Compound	System	Theory	Remark	Harmonic wavenumber (intensity-weighted mean) [cm-1]	Harmonic wavenumber with D in place of H [cm-1]
amorphous SiO2 with 4.1 OH per nm²	band of the Hf-N stretch of N bonded to two C and Hf (mixed with the skeletal bend at N bonded to two C and Hf; N-C stretch of CH2 bonded to C and N; the lower in wavenumber of 2 such; 2 modes per cell) at the reacting site before the step O-H* + O-Hf(NEtMe)3* → (O)2Hf(NEtMe)2* + HNEtMe (earlier: Hf(NEtMe)4 binds at O-H and loses NEtMe as HNEtMe), 1.5 nm² cell	r2SCAN+rVV10	such values missed their lab check in r2SCAN+rVV10; one small patch, and a learned potential made the glass	515	464